Ti5Ta2Rh [Fmm2, No. 42] by r2SCAN → imaginary dielectric function ε2 (interband only) at 0.5 eV 92, imaginary dielectric function ε2 (interband only) at 0.75 eV 73, imaginary dielectric function ε2 (interband only) at 1 eV 51, imaginary dielectric function ε2 (interband only) at 1.25 eV 40, imaginary dielectric function ε2 (interband only) at 1.5 eV 30, imaginary dielectric function ε2 (interband only) at 2 eV 24
TaPd9Sn2 [P4/mmm, No. 123] by r2SCAN → imaginary dielectric function ε2 (interband only) at 3 eV 16, imaginary dielectric function ε2 (interband only) at 5 eV 6.7
TaNb6Ir [Cmmm, No. 65] by r2SCAN → imaginary dielectric function ε2 (interband only) at 3 eV 18, imaginary dielectric function ε2 (interband only) at 5 eV 17
Ba2Ir2Ga [C2/c, No. 15] by r2SCAN → imaginary dielectric function ε2 (interband only) at 3 eV 16, imaginary dielectric function ε2 (interband only) at 5 eV 5.8